Calculated properties

Al at the coincidence interface of Cu(111) with N-terminated TiN(111), substituting on the most open Cu site, one solute atom per 0.66 nm², matched at 4:3 surface cells, rotated by 30°, TiN strained by -2.4% and -2.4%
functional: DFT (r2SCAN)
remark: not checked against measurements; an idealized interface, with no sites tried inside the TiN
segregation energy from substitutional solution in bulk copper (negative when the solute is bound): -0.01 eV

Sc at the fcc Cu Σ5 (210)[001] symmetric tilt GB, one impurity atom per 0.86 nm²
functional: DFT-PBEsol
remark: the same calculation in r2SCAN missed its lab check
solute segregation energy to the lowest-energy site from a substitutional site in bulk Cu (negative if bound): -0.87 eV

indium at the coincidence interface of copper (111) with silicon-terminated 3C-SiC(111), Γ = 1/0.72 atoms/nm², 13:9 interface supercell, twisted by 13.9°, SiC lattice strained -1.4% and -1.4%
functional: DFT (r2SCAN)
remark: not checked against measurements; an idealized interface, with no sites tried inside the SiC
solute segregation energy to the lowest-energy site from a substitutional site in bulk Cu (negative if bound): -0.06 eV

interfacial S at coincident Cu(111)/Ti(0001), substituting on the most open Cu site, one solute atom per 0.66 nm², matched at 4:3 surface cells, rotated by 30°, Ti strained by -0.6% and -0.6%
functional: DFT (r2SCAN)
remark: not checked against measurements; an idealized interface, with no sites tried inside the Ti
segregation energy from substitutional solution in bulk copper (negative when the solute is bound): -1.26 eV

interfacial P in the Cu(111)/N-TaN(0001) coincidence interface (N-terminated TaN, WC structure type), Γ = 1/0.66 atoms/nm², 4:3 interface supercell, twisted by 30°, TaN lattice strained -0.6% and -0.6%
functional: DFT (r2SCAN)
remark: not checked against measurements; an idealized interface, with no sites tried inside the TaN
solute segregation energy to the lowest-energy site from a substitutional site in bulk Cu (negative if bound): -0.45 eV

Sb at the Cu(111)/β-Si3N4(0001) coincidence interface, Γ = 1/0.50 atoms/nm², 9:1 interface supercell, twisted by 0°, Si3N4 lattice strained -0.3% and -0.3%
functional: DFT (r2SCAN)
remark: not checked against measurements; an idealized interface, with no sites tried inside the Si3N4
solute segregation energy to the lowest-energy site from a substitutional site in bulk Cu (negative if bound): -0.62 eV

phosphorus at the coincidence-lattice interface of copper (111) with the oxygen-terminated (0001) face of α-quartz SiO2, Γ = 1/0.66 atoms/nm², 4:1 interface supercell, twisted by 0°, SiO2 lattice strained 2.8% and 2.8%
functional: DFT (r2SCAN)
remark: not checked against measurements; an idealized interface, with no sites tried inside the SiO2
solute segregation energy to the lowest-energy site from a substitutional site in bulk Cu (negative if bound): -0.99 eV

interfacial Bi at coincident Cu(111)/Ru(0001), area per solute 0.72 nm², surface cell ratio 13:12, relative rotation 16.1°, residual Ru strain -2.7% / -2.7%
functional: RPBE
remark: not checked against measurements; an idealized interface, with no sites tried inside the Ru
solute segregation energy to the lowest-energy site from a substitutional site in bulk Cu (negative if bound): -0.48 eV

Hf at the coincidence interface of Cu(111) with bcc Ta(110), one solute atom per 0.78 nm², matched at 14:10 surface cells, rotated by 10.2°, Ta strained by 3.1% and -2.7%
functional: DFT-PBEsol
remark: not checked against measurements; an idealized interface, with no sites tried inside the Ta
solute segregation energy to the lowest-energy site from a substitutional site in bulk Cu (negative if bound): -0.38 eV

chlorine at the commensurate interface between Cu(111) and the Ta-terminated (0001) surface of trigonal Ta2N, Γ = 1/0.72 atoms/nm², 13:9 interface supercell, twisted by 13.9°, Ta2N lattice strained -1.2% and -1.2%
functional: DFT-PBEsol
remark: not checked against measurements; an idealized interface, with no sites tried inside the Ta2N
solute segregation energy to the lowest-energy site from a substitutional site in bulk Cu (negative if bound): -0.38 eV

Ag at the coincidence interface of Cu(111) with Al-terminated α-Al2O3(0001), substituting for Cu 3.6 Å from the interface plane, one solute atom per 0.72 nm², matched at 13:4 surface cells, rotated by 13.9°, Al2O3 strained by -4.2% and -4.2%
functional: DFT (r2SCAN)
remark: not checked against measurements; an idealized interface, with no sites tried inside the Al2O3; the cell's two interfaces act on each other across the thin layer
segregation energy from substitutional solution in bulk copper (negative when the solute is bound): -0.09 eV